At the r2SCAN shifted to the HSE06 gap+SOC level, Rb3BiV2O8 [P-3m1] shows an ordinary index no at 589 nm (E ⊥ c) of 2.03 and a nc(589 nm) of 2.04. At the r2SCAN+rVV10 shifted to the HSE06 gap level, P2Te2S9 [No. 9] shows a n(589 nm) at 32° from the a axis of 3.45, an index of refraction along b at a wavelength of 589 nm of 3.79 and a refractive index n for 589 nm light polarised at 21° to the c axis of 4.13.